1. an extra Cu atom in amorphous Ru50Zr50, relaxed from the largest voids, mean over sites: r²SCAN (remark: not checked against measurements; a learned potential made the glass) solution energy referenced to bulk Cu 0.16 eV, saddle-point energy of the lowest-barrier hop relative to bulk Cu 0.81 eV
2. Ru_i in amorphous Zn2SiO4, charge 0 e, most stable site in each amorphous cell, cell-averaged: r2SCAN+rVV10 on r2SCAN geometries (remark: not checked against measurements; a learned potential made the glass) solution energy referenced to bulk Ru 2.95 eV, E_sol (ref. free Ru atom) -3.73 eV
3. dinickel silicide (Pnma), fluorine interstitial defect (F_i), most favorable position, F surrounded by 1 Si and 3 Ni atoms, with respect to F in gaseous F2: r²SCAN (remark: not checked against measurements) solution energy without ZPE correction 1.06 eV, dissolution energy including zero-point vibrational energy 1.08 eV
4. Ca_i in amorphous SiO2, charge 0 e, most stable site in each amorphous cell, cell-averaged: HSE06 on r2SCAN geometries (remark: not checked against measurements; a learned potential made the glass) E_sol (ref. free Ca atom) -2.11 eV
5. OsAl (Pm-3m), C trapped at a vacancy of Al, C next to 4 Os and 1 Al, including the vacancy's formation, C taken from CH4 with release of H2, removed Al referred to the pure element: PBEsol on rescaled r2SCAN geometries (remark: not checked against measurements) solution energy without ZPE correction 5.19 eV, ΔE_sol (with r2SCAN ZPE correction) 4.64 eV
6. WC (P-6m2), Cu on W's site: RPBE on r2SCAN geometries (remark: not checked against measurements) E_sol(Cu), μ_Cu = E_bulk(Cu), μ_W = E_bulk(W) 4.42 eV
7. CoSi2 (Fm-3m), Mo on Co's site, rich limits set by the pure elements or spontaneous vacancies, ignoring other compounds: optB86b-vdW on r2SCAN geometries (remark: not checked against measurements) solution energy of Mo under Co-rich conditions, relative to bulk Mo 2.73 eV, solution energy of Mo under Si-rich conditions, relative to bulk Mo 1.39 eV
8. an extra Ag atom in amorphous Ru37Ta37N26, relaxed from the largest voids, mean over sites: PBEsol on r2SCAN geometries (remark: not checked against measurements; a learned potential made the glass) solution energy referenced to bulk Ag 2.04 eV
9. single Zn impurity in organosilicate low-k glass (SiCOH) with one methyl group for each three Si, net charge +2, Fermi energy at midgap, cell average over ground-state sites: HSE06 on r2SCAN geometries (remark: not checked against measurements; the glass is a bond-switching model) E_sol (ref. free Zn atom) 1.78 eV
10. InGaZnO4 (amorphous), one H2O molecule, guest in the most stable position of one cell, its centre 2.09 Å from the nearest atom of the empty glass, nearest guest–host pair H–O at 1.45 Å: PBE0-D3(BJ) on r2SCAN+rVV10 geometries (remark: not checked against measurements; a learned potential made the glass; for the intact gas, which may also react with the glass) incorporation energy relative to the isolated gas species (negative if bound) -0.73 eV
11. an extra Na atom in amorphous SiO2, charge +1, Fermi level at mid-gap, mean over cells' lowest sites: r²SCAN (remark: not checked against measurements; a learned potential made the glass) solution energy referenced to bulk Na -1.80 eV, E_sol (ref. free Na atom) -2.88 eV
12. borophosphosilicate glass with a 3:2:14 molar ratio of boron to phosphorus to silicon (model composition Si28B6P4O75), one HCl molecule, guest in the most stable position of one cell, its centre 3.07 Å from the nearest atom of the empty glass, nearest guest–host pair H–O at 1.88 Å: r2SCAN on r2SCAN+rVV10 geometries (remark: not checked against measurements; the glass is a bond-switching model; for the intact gas, which may also react with the glass) incorporation energy relative to the isolated gas species (negative if bound) -0.16 eV